Simulation summary

harmonic transition-state theory on r2SCAN+rVV10//rev-vdW-DF2 predicts that the reaction Ni(tmeda)Cl2* → NiCl2* + tmeda* on Ni/Si-terminated NiSi(111) precovered with 5.2 CH3 per nm² (1.54 nm² cell, tmeda: tetramethylethylenediamine) (remark: the same calculation in rev-vdW-DF2 missed its lab check on clean surfaces' barriers; DFT didn't follow the whole path; may be too fast, as any rise to the separated fragments isn't counted; may be bound too weakly, as this method favours another spin) has a 200 °C forward rate constant, log10(k/s⁻¹) of 6.2, a 300 °C forward rate constant, log10(k/s⁻¹) of 7.4, a 400 °C forward rate constant, log10(k/s⁻¹) of 8.2 and a log10 of the reactive sticking coefficient at 300 °C, neglecting site blocking by the layer of -9.6.
harmonic transition-state theory on RPBE//rev-vdW-DF2 predicts that the reaction Ir(EtCp)(cod)* → Ir(EtCp)* + cod* on Ir(100) (cod: 1,5-cyclooctadiene) (remark: only an estimate, as no saddle converged; the reactant is unbound in this method, so this means little) has a 200 °C forward rate constant, log10(k/s⁻¹) of -20.4, a 300 °C forward rate constant, log10(k/s⁻¹) of -14.3 and a 400 °C forward rate constant, log10(k/s⁻¹) of -10.1.
harmonic transition-state theory on optB88-vdW//rev-vdW-DF2 gives the reaction Mo(C6H6)2* → Mo(cyclo[CCHCHCHCHCH])(C6H6)* + H* on Mo/N-terminated β-Mo2N(001) (remark: the same calculation in rev-vdW-DF2 missed its lab check on barriers; an adsorbed state has a lower form, perhaps behind a barrier) a 200 °C forward rate constant, log10(k/s⁻¹) of 10.9, a 300 °C forward rate constant, log10(k/s⁻¹) of 11.3 and a 400 °C forward rate constant, log10(k/s⁻¹) of 11.6.
harmonic transition-state theory on rev-vdW-DF2 predicts that AlCl2* + CuI* → AlCl2I* + Cu* on Al/Cu-terminated η2-CuAl(001) (b < c < a setting) (remark: this method missed its lab check on barriers; the saddle is only one stage's, and another may be higher; DFT didn't follow the whole path) has a log₁₀(k1/s⁻¹), forward step, per site with θ = 1 for each adsorbed reactant, T = 200 °C of 8.0, a log₁₀(k1/s⁻¹), forward step, per site with θ = 1 for each adsorbed reactant, T = 300 °C of 8.7, a log₁₀(k1/s⁻¹), forward step, per site with θ = 1 for each adsorbed reactant, T = 400 °C of 9.3 and a 300 °C reverse rate constant per site at unit coverages, log10(k/s⁻¹) of 11.7.
harmonic transition-state theory on rev-vdW-DF2 gives splitting of chemisorbed SiIOH into adsorbed SiOH and an iodine adatom on Si-terminated Mo5Si3(110) (remark: this method missed its lab check on barriers) a 200 °C forward rate constant, log10(k/s⁻¹) of 9.6, a 300 °C forward rate constant, log10(k/s⁻¹) of 10.2, a 400 °C forward rate constant, log10(k/s⁻¹) of 10.5 and a 300 °C reverse rate constant per site at unit coverages, log10(k/s⁻¹) of 4.5.
harmonic transition-state theory on optB88-vdW//rev-vdW-DF2 predicts that the reaction CoH(PF3)4* → CoH(PF3)3* + PF3* on Co/Si-terminated CoSi(100) precovered with 6.4 Cl per nm² (1.56 nm² cell) (remark: the same calculation in rev-vdW-DF2 missed its lab check on clean surfaces' barriers; may be too fast, as any rise to the separated fragments isn't counted) has a 200 °C forward rate constant, log10(k/s⁻¹) of 0.2, a 300 °C forward rate constant, log10(k/s⁻¹) of 2.4, a 400 °C forward rate constant, log10(k/s⁻¹) of 4.0 and a log10 of the reactive sticking coefficient at 300 °C, neglecting site blocking by the layer of -9.3.
harmonic transition-state theory on rev-vdW-DF2 predicts that the reaction Ru(CH2CHCHCH2)(PhEt)* + O* → Ru(CH2CHCHCH)(PhEt)* + OH* on Ru(10-11) (PhEt: ethylbenzene) (remark: this method missed its lab check on barriers; an adsorbate's ring lies on the surface, and has nearly left its metal) has a log₁₀(k1/s⁻¹), forward step, per site with θ = 1 for each adsorbed reactant, T = 200 °C of -1.9, a log₁₀(k1/s⁻¹), forward step, per site with θ = 1 for each adsorbed reactant, T = 300 °C of 0.7 and a log₁₀(k1/s⁻¹), forward step, per site with θ = 1 for each adsorbed reactant, T = 400 °C of 2.6.
harmonic transition-state theory on RPBE//rev-vdW-DF2 gives SiClN(C(CH3)(NCH3))(CH3)* → SiN(C(CH3)(NCH3))(CH3)* + Cl* on the Co/Si-terminated CoSi2(110) surface (remark: the saddle is mainly another motion than the bond's breaking) a 200 °C forward rate constant, log10(k/s⁻¹) of 0.9, a 300 °C forward rate constant, log10(k/s⁻¹) of 3.0, a 400 °C forward rate constant, log10(k/s⁻¹) of 4.4 and a 300 °C reverse rate constant per site at unit coverages, log10(k/s⁻¹) of -4.4.
harmonic transition-state theory on RPBE//rev-vdW-DF2 gives NH* + O* → OH* + N* on HfN (100), mixed Hf–N terminated surface a log₁₀(k1/s⁻¹), forward step, per site with θ = 1 for each adsorbed reactant, T = 200 °C of -1.0, a log₁₀(k1/s⁻¹), forward step, per site with θ = 1 for each adsorbed reactant, T = 300 °C of 1.3, a log₁₀(k1/s⁻¹), forward step, per site with θ = 1 for each adsorbed reactant, T = 400 °C of 2.8 and a 300 °C reverse rate constant per site at unit coverages, log10(k/s⁻¹) of 10.4.
harmonic transition-state theory on RPBE//rev-vdW-DF2 gives the reaction MoCl5* + Si* → MoCl4* + SiCl* on Si-terminated Mo3Si(110) precovered with 8.9 Si per nm² (slab cell with a surface area of 1.35 nm²) (remark: it may split as it lands; may be too fast, as any rise to the separated fragments isn't counted) a log₁₀(k1/s⁻¹), forward step, per site with θ = 1 for each adsorbed reactant, T = 200 °C of 5.0, a log₁₀(k1/s⁻¹), forward step, per site with θ = 1 for each adsorbed reactant, T = 300 °C of 6.4 and a log₁₀(k1/s⁻¹), forward step, per site with θ = 1 for each adsorbed reactant, T = 400 °C of 7.4.
harmonic transition-state theory on rev-vdW-DF2 gives CH3CH2OH* → CH3CH2O* + H* on Mo(110) precovered with 4.5 N(CH3)2/nm² (slab cell with a surface area of 1.12 nm²) (remark: this method missed its lab check on clean surfaces' barriers; the layer rearranges into a higher form than its reference, and a lower one may exist) a 200 °C forward rate constant, log10(k/s⁻¹) of 10.9, a 300 °C forward rate constant, log10(k/s⁻¹) of 11.1, a 400 °C forward rate constant, log10(k/s⁻¹) of 11.3 and a 300 °C reverse rate constant per site at unit coverages, log10(k/s⁻¹) of -1.5.
harmonic transition-state theory on rev-vdW-DF2 gives Rh(CH2CHCH2)(CO)2* → Rh(CH2CHCH2)(CO)* + CO* on CH2CHCH2/Rh(211) (CH2CHCH2 precoverage = 1.9 nm⁻²) (slab cell with a surface area of 1.07 nm²) (remark: this method missed its lab check on clean surfaces' barriers; the layer rearranges into a higher form than its reference, and a lower one may exist; may be too fast, as any rise to the separated fragments isn't counted) a 200 °C forward rate constant, log10(k/s⁻¹) of 10.9, a 300 °C forward rate constant, log10(k/s⁻¹) of 11.3, a 400 °C forward rate constant, log10(k/s⁻¹) of 11.6 and a log10 of the reactive sticking coefficient at 300 °C, neglecting site blocking by the layer of 0.0.
harmonic transition-state theory on r2SCAN+rVV10//rev-vdW-DF2 predicts that the elementary step MoOCl4* → MoOCl3* + Cl* on the Si termination of tetragonal MoSi2(112) at 5.6 nm⁻² I precoverage (slab cell with a surface area of 1.24 nm²) (remark: the same calculation in rev-vdW-DF2 missed its lab check on clean surfaces' barriers; the surface itself rearranges; the layer rearranges into a higher form than its reference, and a lower one may exist; the search may have missed a lower arrangement of the layer; may be too fast, as any rise to the separated fragments isn't counted) has a 200 °C forward rate constant, log10(k/s⁻¹) of 11.4, a 300 °C forward rate constant, log10(k/s⁻¹) of 11.6 and a 400 °C forward rate constant, log10(k/s⁻¹) of 11.8.
harmonic transition-state theory on r2SCAN+rVV10//rev-vdW-DF2 predicts that the reaction Ru(acac)2(CO)2* → Ru(acac)(CO)2* + acac* on Al-terminated RuAl(100) precovered with 4.3 C2H5 per nm² (1.61 nm² cell, acac: acetylacetonate) (remark: the same calculation in rev-vdW-DF2 missed its lab check on clean surfaces' barriers; only an estimate, as no saddle converged; may be too fast, as any rise to the separated fragments isn't counted) has a 200 °C forward rate constant, log10(k/s⁻¹) of 7.6, a 300 °C forward rate constant, log10(k/s⁻¹) of 9.0 and a 400 °C forward rate constant, log10(k/s⁻¹) of 10.0.
harmonic transition-state theory on RPBE//rev-vdW-DF2 gives the reaction Cu(Cp)* → Cu(cyclo[CCHCHCHCH])* + H* on Al/Cu-terminated θ-CuAl2(101) a 200 °C forward rate constant, log10(k/s⁻¹) of 0.1, a 300 °C forward rate constant, log10(k/s⁻¹) of 2.3, a 400 °C forward rate constant, log10(k/s⁻¹) of 3.9 and a 300 °C reverse rate constant per site at unit coverages, log10(k/s⁻¹) of 5.0.
harmonic transition-state theory on RPBE//rev-vdW-DF2 gives the splitting of surface-bound SiFI3 into surface-bound SiFI2 and one iodine adatom on the silicon/titanium-terminated (131) face of C54 TiSi2 (a-axis shortest, c-axis longest) (remark: an adsorbate has partly split; close to its periodic image, so may depend on the cell's size; it probably has a faster way to split; no saddle, as the path falls straight to the products) a 200 °C forward rate constant, log10(k/s⁻¹) of 12.1, a 300 °C forward rate constant, log10(k/s⁻¹) of 12.3 and a 400 °C forward rate constant, log10(k/s⁻¹) of 12.4.